{"formula": "NaI·2H2O", "sg": "P-1, No. 2", "xc": "r²SCAN+rVV10", "electron band mass [m₀]": 0.40}
{"formula": "BaP", "sg": "Pbca", "xc": "r²SCAN+rVV10", "electron band mass [m₀]": 0.69}
{"formula": "CrSnSe3", "sg": "R-3", "xc": "r²SCAN+rVV10", "electron band mass [m₀]": 0.55}
{"formula": "RbErS2O8", "sg": "P-3, No. 147", "xc": "r2SCAN", "electron band mass [m₀]": 0.58}
{"formula": "Rb3ScS3", "sg": "C2/m", "xc": "r²SCAN+rVV10", "electron band mass [m₀]": 2.00}
{"formula": "Cr3TlSe5", "sg": "C2/m, No. 12", "xc": "r2SCAN", "electron band mass [m₀]": 1.10}
{"formula": "Sc2MgBr6", "sg": "C2/m, No. 12", "xc": "r²SCAN+rVV10", "electron band mass [m₀]": 2.80}
{"formula": "V5CaO7", "sg": "P21/m, No. 11", "xc": "r²SCAN+U", "electron band mass [m₀]": 3.00}
{"formula": "beta-Sr2SiO4", "sg": "P21/c, No. 14", "xc": "r2SCAN", "electron band mass [m₀]": 0.45}
{"formula": "C15H13N3", "sg": "P-1, No. 2", "xc": "r²SCAN+rVV10", "electron band mass [m₀]": 8.10}
{"formula": "Na3Mg2CoO6", "sg": "C2/m", "xc": "r²SCAN+U", "electron band mass [m₀]": 4.40}
{"formula": "Cs3KZn2H8", "sg": "P-3m1", "xc": "r2SCAN", "electron band mass [m₀]": 0.53}
{"formula": "ordered Cd0.75Zn0.25S", "sg": "P-43m, No. 215", "xc": "r2SCAN", "electron band mass [m₀]": 0.17}
{"formula": "EuLiRb2Br6", "sg": "Fm-3m, No. 225", "xc": "r²SCAN+rVV10", "electron band mass [m₀]": 10.00}
{"formula": "Rb4As2S5", "sg": "Cm", "xc": "r²SCAN+rVV10", "electron band mass [m₀]": 1.10}
{"formula": "C4H8AgFN8", "sg": "P-1, No. 2", "xc": "r²SCAN+rVV10", "electron band mass [m₀]": 1.80}
{"formula": "MgSb2Se4", "sg": "C2/m, No. 12", "xc": "r²SCAN+rVV10", "electron band mass [m₀]": 0.19}
{"formula": "AgSnF6", "sg": "P-1", "xc": "r2SCAN", "electron band mass [m₀]": 20.00}
{"formula": "MnZnBaF6", "sg": "P312, No. 149", "xc": "r²SCAN+U", "electron band mass [m₀]": 0.54}
{"formula": "AlS", "sg": "Imm2, No. 44", "xc": "r2SCAN", "electron band mass [m₀]": 0.51}
{"formula": "Ta2MnF12", "sg": "P-1, No. 2", "xc": "r²SCAN+U+rVV10", "electron band mass [m₀]": 16.00}
{"formula": "VPbTl2Cl6", "sg": "P-1, No. 2", "xc": "r²SCAN+U+rVV10", "electron band mass [m₀]": 1.10}
{"formula": "VOF", "sg": "Ama2, No. 40", "xc": "r²SCAN+U", "electron band mass [m₀]": 4.30}
{"formula": "LiMnO5P", "sg": "P-1, No. 2", "xc": "r²SCAN+U", "electron band mass [m₀]": 2.90}